Simulation summary

## Au3ScO6 (P-1, #2), point defect Au_{i}, in equilibrium with the competing phases the host would decompose into
r2SCAN with HSE06 band edges results
remark: further charges may be stable
formation energy (EF = Eg/2): 3.50 eV

## TbSF (P4/nmm), interstitial Tb, in the growth that favours it most
r2SCAN with HSE06 band edges results
remark: further charges may be stable
formation energy (EF = Eg/2): 3.31 eV